DFT results

- rutile SnO2 (space group P42/mnm), Cr on Sn's site: r²SCAN with HSE06 band edges (remark: this method failed its lab check on such levels) (+2/+1) double donor level above the valence band 0.19 eV
- BaGa2Si2O8 (space group C2/c), O vacancy, site 8f at 0.25 0.12 0.0: hybrid DFT (HSE06) (remark: further charges may be stable) (+2/0) transition level above the valence band 3.09 eV, (+2/0) transition level below the conduction band 2.91 eV
- spurrite (Ca5Si2O8(CO3)), O vacancy, site 4e at 0.03 0.15 0.62: r²SCAN with HSE06 band edges (remark: further charges may be stable) (+2/+1) double donor level above the valence band 3.27 eV, (+2/+1) double donor level below the conduction band 3.13 eV
- CuHg2AlTe4 (space group Pmn21), Fe on Cu's site: hybrid DFT (HSE06) (+1/0) donor level above the valence band 0.89 eV, (+1/0) donor level below the conduction band 0.12 eV
- CdZn7Se8 (space group F-43m), Pr-on-Cd substitution: hybrid DFT (HSE06) (remark: further charges may be stable; 4f levels left out) (+1/0) donor level above the valence band 2.19 eV
- K2ZrSi3O9 (space group P6_3/m), vanadium-on-Zr substitution: r²SCAN with HSE06 band edges (+1/0) donor level above the valence band 2.48 eV, (+1/0) donor level below the conduction band 4.20 eV, (0/-1) acceptor level above the valence band 3.93 eV, (0/-1) acceptor level below the conduction band 2.75 eV, (-1/-2) double acceptor level above the valence band 6.06 eV, (-1/-2) double acceptor level below the conduction band 0.62 eV
- h-BN (space group P63/mmc), B on N's site: hybrid DFT (HSE06) (remark: further charges may be stable) (+1/0) donor level above the valence band 0.55 eV, (+1/0) donor level below the conduction band 4.97 eV, (0/-1) acceptor level below the conduction band 2.15 eV, (-1/-2) double acceptor level above the valence band 4.41 eV, (-1/-2) double acceptor level below the conduction band 1.11 eV
- BaAgTeF (space group P4/nmm), vanadium-on-Ag substitution: r²SCAN+rVV10 with HSE06 band edges (+2/+1) double donor level above the valence band 0.32 eV
- PtSi3P2 (space group P1), interstitial H: hybrid DFT (HSE06) (+1/-1) transition level above the valence band 0.90 eV, (+1/-1) transition level below the conduction band 0.12 eV
- BaHfSi3O9 (space group P-6c2), Nb on Hf's site: r²SCAN with HSE06 band edges (+1/0) donor level above the valence band 4.32 eV, (+1/0) donor level below the conduction band 2.16 eV, (0/-1) acceptor level below the conduction band 1.01 eV
- Mg3Nb2O8 (space group Cmce), W-on-Nb substitution: r²SCAN with HSE06 band edges (-2/-3) triple acceptor level above the valence band 5.97 eV, (-2/-3) triple acceptor level below the conduction band 0.14 eV
- Ba2InSbO6 (space group Fm-3m), K-on-Ba substitution: DD-RSH-CAM (remark: further charges may be stable) (+1/0) donor level above the valence band 1.19 eV, (+1/0) donor level below the conduction band 2.68 eV
- tellurium-I, Li in an interstitial position: hybrid DFT (HSE06) (+1/0) donor level above the valence band 0.60 eV
- glassy O63.64Zr18.18Al18.18, Ag in an interstitial position, mean over sites: DFT (r2SCAN) (remark: the same calculation in HSE06 failed its lab check; a learned potential made the glass) (+3/+2) triple donor level above the valence band -0.11 eV, (+2/+1) double donor level above the valence band 0.15 eV, (+1/0) donor level above the valence band 3.38 eV, (0/-1) acceptor level above the valence band 3.10 eV, (+3/+1) transition level above the valence band 0.02 eV, (+1/-1) transition level above the valence band 3.24 eV
- Na4HgP2 (space group R-3m), P antisite on the Hg site: hybrid DFT (HSE06) (+1/0) donor level above the valence band 0.51 eV, (+1/0) donor level below the conduction band 1.08 eV, (0/-1) acceptor level above the valence band 1.44 eV, (0/-1) acceptor level below the conduction band 0.14 eV
- tetradymite (Bi2Te2S), Sn-on-Bi substitution: hybrid DFT (HSE06) (+1/-1) transition level above the valence band 0.37 eV, (+1/-1) transition level below the conduction band 0.41 eV